Computed values

Compound & Space group & Method & Result \\
\hline
Pt$_3$V$_2$ & #139 & DFT (LDA) & heat of formation -0.57 eV per atom \\
AlCoNiO$_4$ & #74 & r2SCAN+U & V/N 9.3 Å³/atom \\
Zn$_5$Sr$_3$Na & #43 & DFT (r2SCAN) & magnetic moment 0.00 Bohr magnetons per atom \\
RbNiBr3 & Pm-3m & r2SCAN+rVV10 & mass density 4.81 g cm⁻³; E$_{hull}$ (compound itself excluded from the hull) 56 meV atom⁻¹; cohesion energy 3.21 eV per atom \\